Formula & Symmetry & System & Method & Remark & Result \\
\hline
cubic MgTe (magnesium telluride) & Fm-3m, cubic & +1.5% (001) biaxial strain & PBEsol on HSE06 bands with spin–orbit coupling & - & 300 K electron mobility averaged over x, y and z 190.0 cm² V⁻¹ s⁻¹; 300 K electron mobility averaged within the strain plane 213.3 cm² V⁻¹ s⁻¹; electron mobility perpendicular to the strained plane at 300 K 143.4 cm² V⁻¹ s⁻¹; orientation-averaged mobility of holes at 300 K 42.12 cm² V⁻¹ s⁻¹; μh (strain-plane average, 300 K) 45.64 cm² V⁻¹ s⁻¹; hole drift mobility perpendicular to the plane of strain (T = 300 K) 35.07 cm² V⁻¹ s⁻¹ \\
ZnO (zinc monoxide) & - & under +4.5% shear between [0001] and [11-20] & Tersoff (force field) & - & energy difference ΔE with respect to the unstrained lattice 3.051 meV/atom; τ_shear 1.711 GPa \\
HfPdAl2 & P4/mmm & on the lattice of HfPdGa2 & HISS & - & computed VBM–CBM gap 0.00 eV \\
D022 vanadium trialuminide & - & uniaxial [100] strain of +1.6%, laterally clamped & PBEsol & without LO-TO splitting & top zone-centre optical mode 379 cm^-1 \\
Mg2BiSbO6 & R-3 & - & SevenNet-0 (machine-learned potential) & - & cell volume per atom 13.5 Å^3/atom \\
trigonal SnPtS2Se2 & P-3m1, trigonal & +1% (0001) biaxial strain & rVV10 & - & D(E) averaged from about 0.2 eV below to about 0.2 eV above EF 0.164 states/eV per atom; energy difference ΔE with respect to the unstrained lattice 1.715 meV/atom; direction-averaged in-plane stress σip (positive for tension) 1.197 GPa \\
triclinic MgZn2In2Se6 & P1, triclinic & +1% (100) biaxial strain & r2SCAN & - & cell volume per atom 26.8 Å^3/atom \\
LuBiO3 & R-3 & at 2 GPa & PBEsol & - & static dielectric constant 26.6 \\
rhombohedral Hf5Ga2C3 & R-3m, rhombohedral & under 12 GPa pressure & r2SCAN & - & volumetric change -6.301 % \\
Ba3P2O8 & R-3m & +4.5% shear strain between [1-100] and [11-20] & mTASK & - & computed VBM–CBM gap 7.54 eV \\
tetragonal IrPtSn4 & P4/mmm, tetragonal & -1.6% (001) biaxial strain & r2SCAN & - & energy difference ΔE with respect to the unstrained lattice 4.402 meV/atom; direction-averaged in-plane stress σip (positive for tension) -2.501 GPa \\
trigonal Sn2TiS2Se4 & P-3m1, trigonal & - & HSE12s & - & computed minimum vertical band gap 1.046 eV \\
trigonal TiSi2C3 & P3m1, trigonal & - & WC & doubtful & conduction-band effective mass 0.97 mₑ \\
monoclinic MgZnCdSe2Te & Cm, monoclinic & - & HSE06 & - & cell volume per atom 28.2 Å^3/atom \\
tetragonal BaWO4 (barium tungsten oxide) & I41/amd, tetragonal & - & r2SCAN & - & G_Hill 13.40 GPa; Hill-averaged Young's modulus 37.31 GPa; ΔE relative to I41/a 42.69 meV/atom; νH 0.393; aggregate compressional wave velocity VP 3.708 km s⁻¹ \\
tetragonal BaRh2GaAs & I4mm, tetragonal & - & r2SCAN & - & a 4.201 Å; lattice constant c 12.10 Å; theoretical density 7.585 g cm⁻³; mean distance to the closest neighbouring atom 2.629 Å; mean separation ⟨d⟩ between arsenic and its 4 closest neighbors 2.423 Å \\
Zr4CN3 & Pmmm & - & PBEsol & - & resistivity ρ at 300 K 13.3 μΩ·cm \\
L12 CrPd3 & - & - & PBEsol+SOC & not the ground state & D(E) averaged from about 0.2 eV below to about 0.2 eV above EF 1.498 states/eV per atom; largest local spin magnetic moment μ_spin 2.842 μ_B; max. abs. orbital moment on a single atom 0.034 μ_B \\
monoclinic BiSbGeO5 & Cm, monoclinic & - & WC & doubtful: it includes the strain energy of another functional's geometry & mixing enthalpy with respect to Cmc21 Bi2GeO5 and Cmc21 Sb2GeO5 3.691 meV/atom \\
RbMgCsF4 & I4mm & - & rev-vdW-DF2 & - & E_form -3.17 eV per atom \\
tetragonal YScGa2N4 & P4mm, tetragonal & - & r2SCAN+D3(BJ)-ATM & doubtful & reciprocal of the direction-averaged inverse hole effective mass 0.429 mₑ \\
trigonal Ga2AlP2As & P-3m1, trigonal & - & PBEsol & - & D(E) averaged from about 0.2 eV below to about 0.2 eV above EF 0.425 states/eV per atom \\
trigonal WTiSi3C5 & P3m1, trigonal & - & HISS & - & computed VBM–CBM gap 0.00 eV \\
rhombohedral Cd4STe3 & R3m, rhombohedral & - & B1WC & - & computed VBM–CBM gap 1.01 eV \\